We ran r²SCAN on orthorhombic LuLaS3 (space group Pnma, No. 62) and found that its calculated electronic band gap is 2.62 eV.
We ran r²SCAN on tetragonal PtLaP (space group I41md, No. 109) and found that its calculated electronic band gap is 0.00 eV.